Simulation summary

the reaction Al(Me-amd)I* → AlI* + Me-amd* on Al-terminated Ni2Al3(10-11), Me-amd: N,N'-dimethylacetamidinate; harmonic transition-state theory on optB88-vdW//rev-vdW-DF2 (remark: the same calculation in rev-vdW-DF2 missed its lab check on barriers); log10 of the forward rate constant in s⁻¹ (200 °C): 5.3; log10 of the forward rate constant in s⁻¹ (300 °C): 6.9; log10 of the forward rate constant in s⁻¹ (400 °C): 7.9; log10 of the backward rate constant in s⁻¹ (300 °C, per site at unit coverages): 6.3
aqueous-phase Ti–O bond breaking by the OH⁻ anion in titanium silicate modeled by the Ti(OSiH3)2(OH)-OSiH3 cluster, 3 more waters included explicitly, 1 mol dm⁻³ etchant, proceeds by hydrolysis; ωB97M-V/SMD//B3LYP-D4 (remark: this method missed its lab check; the metal has fewer neighbors than in many solids, so may react far more easily than its film; the metal may hold too few waters; ωB97M-V's barriers on metals are below measured ones; forms with a further bridge, which can be much lower, were left out); gas-phase electronic part of the Gibbs energy barrier at 25 °C: 8.0 kJ/mol; continuum solvation part of the Gibbs energy barrier at 25 °C: 24.2 kJ/mol; zero-point part of the Gibbs energy barrier at 25 °C: -5.2 kJ/mol; thermal enthalpy part of the Gibbs energy barrier at 25 °C: -1.9 kJ/mol; entropic (-TΔS) part of the Gibbs energy barrier at 25 °C: 5.0 kJ/mol
2H-WSe2, N-Re pair (NSe–ReW), 2H polytype, at the measured lattice, charge 0, Cs symmetry, local vibrational mode: the highest of 4; DFT-r2SCAN; isotope shift of the harmonic wavenumber (¹⁵N in place of ¹⁴N at the defect's N): -18.6 cm-1
gas-phase silylation Pt(acac)2 + SiHCl3 = Pt(SiCl3)(acac) + Hacac, Hacac: acetylacetone (enol), acac: acetylacetonate; PW6B95-D3(BJ)//ωB97X-D3(BJ) (remark: not checked against measurements); transition-state enthalpy at 298 K (relative to the separated reactants, singlet path, step 1 of 2): 104.3 kJ/mol
orthorhombic TiSi2 (Fddd), free-standing (111) nanofilm (thickness 3.1 nm), slab of 50 atomic planes at 300 K, two silicon-terminated surfaces, each cut 0.28 Å above the next silicon plane, current flow parallel to [10-1], indexed with a shortest and c longest; PBEsol on rescaled r2SCAN geometries (remark: not checked against measurements; partly reconstructed from the ideal cut); ballistic conductance per width: 17.7 G₀/nm; ballistic conductance per cross-sectional area: 0.443 ×10¹⁵ S/m²; ratio to the bulk's ballistic conductance per area: 0.757; ratio to the bulk's conductivity (at the same constant relaxation time): 0.496
β-Ga2O3, Si-Zn pair (SiGa–ZnGa), charge +1, spin 1/2, on the Ga site with 4 O at a mean 1.84 Å and the Ga site with 4 O at a mean 1.84 Å, about C1 symmetry, nucleus: Ga with 4 O at 1.82 to 1.87 Å, 3.26 Å from the atom with the most spin; PBEsol on HSE06 geometries (remark: the isotropic part lacks core polarization); isotropic ⁶⁹Ga hyperfine coupling a: -28.6 MHz; axial ⁶⁹Ga hyperfine coupling b (A∥ = a + 2b): 0.82 MHz
Si(100)-(2×1), with one OH and one H on each dimer, and every OH on the same side of the row, O atom (in C3HCoNO4; bonded to N, and to Si of the surface) of reacted Co(CO)3(NO) (turned into C3HCoNO4 (with H from the slab, on Si)), coverage 0.85 per nm²; HSE06 ΔSCF on r2SCAN+rVV10 geometries (remark: its lab check passed, but had no case like this; the surface is metastable, as it has a lower form; other products may be lower; less sure, as electrons probably drifted into a level that the hole pulls down); core-level O 1s binding energy (from the vacuum level of the adsorbate-free surface, calibrated to one measured line): 536.58 eV
TaN (P-62m), Mn on N's site, rich limits set by the pure elements or spontaneous vacancies, ignoring other compounds; RPBE on r2SCAN geometries (remark: not checked against measurements; may not be converged with the cell's size); solution energy (Ta-rich, Mn from bulk Mn): 4.15 eV; solution energy (N-rich, Mn from bulk Mn): 6.11 eV
a-Si:H with 10 at.% H (H12Si108 model), reaction Si-H + NH3 → Si-NH2 + H2 of one molecule with one Si-H bond, cleaving one typical 1.5 Å bond, attacked Si center with r_Si–H = 1.50 Å and r_Si–Si = 2.30/2.32/2.32 Å, leaving H coordinated by 1 Si; PBE0-D3(BJ) on r2SCAN+rVV10 geometries (remark: the same calculation in r2SCAN+rVV10 missed its lab check on reaction energies; a learned potential made the glass; some cells of the glass have a lower form); reaction energy (from the free gas and the empty glass, with the by-product removed to the gas, negative if favourable): -0.22 eV
amorphous In-Zn-O with In:Zn = 2:1, O atom (neighbours Zn at 1.92 Å (which has 4 O), In at 2.07 Å (5 O), In at 2.10 Å (6 O), In at 2.42 Å (6 O); 1.86 Å from the defect) at an O vacancy (charge +2; the missing O was bonded to 3 In and 1 Zn; nearest metals Zn at 1.9 Å, In at 2.3 Å, In at 2.6 Å, In at 2.7 Å and In at 3.2 Å), broadening of 1 eV, energy axis shifted so the ZnO peak matches experiment; r2SCAN with a full core hole (remark: not checked against measurements; a learned potential made the glass); peak cross-section of the O K-edge absorption (1st of 3 peaks): 1.22 Mb; peak cross-section of the O K-edge absorption (2nd of 3 peaks): 0.64 Mb; peak cross-section of the O K-edge absorption (3rd of 3 peaks): 0.44 Mb
Q³ α-cristobalite SiO2(101) surface (4.9 SiOH nm⁻²), band of the Si-O stretch of O bonded to Hf and Si (mixed with the Hf-O stretch of O bonded to Hf and Si; one mode per cell) at the reacting site before the step Hf-O-H* + Hf(NMe2)4 → Hf-O-Hf(NMe2)3* + HNMe2 (earlier: HfCl4 binds at O-H and loses Cl as HCl, then H2O replaces the grafted group's Cl with OH, releasing HCl (three times)), 1.6 nm² surface cell; DFT-PBEsol (remark: such values missed their lab check in r2SCAN+rVV10); harmonic wavenumber: 1036 cm-1
transition state of the gas-phase abstraction Pt(CH3)2(cod) + NH2 → Pt(cyclo[CH2CH2CHCHCH2CHCHCH])(CH3)2 + NH3, doublet path; cod: 1,5-cyclooctadiene; ωB97X-D3(BJ); magnitude of the imaginary frequency: 1563 cm-1; total Hirshfeld charge on the first reactant's atoms: 0.06 e; net spin population on the first reactant's atoms: 0.42
Ru(10-10) with 1.1 O per nm² on its terrace, etch step *Ru + *O → RuO(g) (the Ru is an adatom, and takes O from the terrace), 0.92 nm² cell; rev-vdW-DF2//r2SCAN+rVV10 (remark: not checked against measurements; its electronic state is in doubt; r2SCAN+rVV10's magnetism here may be an artefact; the open-shell product is less sure); reaction energy (to the separated products): 6.50 eV
reaction Ni(CH2CHCH2)(Cp)* → Ni(CH2CHCH)(Cp)* + H* on Ni-terminated δ-Ni2Si(100) (axes b < a < c) precovered with 22.9 Ni per nm², supercell area of 1.05 nm²; RPBE//rev-vdW-DF2 (remark: the barrier may be too high, as the path starts above the reactants' lowest state; the program warned about an electronic state; it binds differently on the clean surface); energy of the transition state less that on the clean surface, both relative to the gas: -0.33 eV
*BHCl → *BH + *Cl over Rh(100); rev-vdW-DF2 (remark: not checked against measurements); reaction energy (each species adsorbed separately): -1.28 eV
the reaction Ir(CH2CHCH2)(CO)* → Ir(CO)* + CH2CHCH2* on Ir(100); r2SCAN+rVV10//rev-vdW-DF2 (remark: this method puts whole depositions too far uphill); reaction energy (each species adsorbed separately): 0.02 eV